Simulation summary

Sr2MgReO6 in C2/m was studied in r2SCAN, where its d ln μ/d ln V of the magnetic moment μ equals 0.07 and its bulk modulus B equals 146 GPa.

TiNi$_{3}$Pt$_{4}$ in I4/mmm, no. 139 was studied in r2SCAN, where its d ln μ/d ln V of the magnetic moment μ equals 2.00 and its bulk modulus B equals 229 GPa.

Within r2SCAN, Co7Pt3 in C2/m is found to have a d ln μ/d ln V of the magnetic moment μ of 0.34 and a bulk modulus B of 212 GPa.

Within r2SCAN, ZrCoNiSi2 in I-4m2 is found to have a d ln μ/d ln V of the magnetic moment μ of 1.67 and a bulk modulus B of 179 GPa.

Within r2SCAN, Ca4Al in Ibam is found to have a d ln μ/d ln V of the magnetic moment μ of -1.04 and a bulk modulus B of 19.2 GPa.

V3Mn2Ru in P4/mmm was studied in r2SCAN, where its d ln μ/d ln V of the magnetic moment μ equals 2.31 and its bulk modulus B equals 118 GPa.

Within r2SCAN, BaMnRuP2 in I-4m2 is found to have a d ln μ/d ln V of the magnetic moment μ of 1.20 and a bulk modulus B of 83.0 GPa.

HfTiMnFe in P4mm, no. 99 was studied in r2SCAN, where its d ln μ/d ln V of the magnetic moment μ equals 1.74 and its bulk modulus B equals 92.5 GPa.

Ti$_{2}$VGa in P4/mmm, no. 123 was studied in r2SCAN, where its d ln μ/d ln V of the magnetic moment μ equals 1.94 and its bulk modulus B equals 129 GPa.

Within r2SCAN, FeRu$_{4}$Al$_{5}$ in P4/mmm, no. 123 is found to have a d ln μ/d ln V of the magnetic moment μ of 0.98 and a bulk modulus B of 196 GPa.

Ba3Au in Pnma was studied in r2SCAN, where its d ln μ/d ln V of the magnetic moment μ equals 0.16 and its bulk modulus B equals 12.0 GPa.

Within r2SCAN+U, barium iron niobate (Ba$_{2}$FeNbO$_{6}$) in P-3m1, no. 164 is found to have a d ln μ/d ln V of the magnetic moment μ of 0.04 and a bulk modulus B of 143 GPa.